DFT results

Within DFT (PBEsol), the Si vacancy on Si-terminated C11b WSi2(112) (top atoms shifted to the lowest form found in the cut's own cell) (remark: the same calculation in r2SCAN missed its lab check on pure metals' adatoms; may depend on the cell's size; this form of the face wouldn't be stable in equilibrium; may not be converged with the cell's size) is found to have an Ea of diffusion ∥ [11-1], formation energy included, stoichiometric crystal at 300 °C of 1.91 eV and an E_f + Em, diffusion ⊥ [11-1], stoichiometric, 300 °C of 1.14 eV.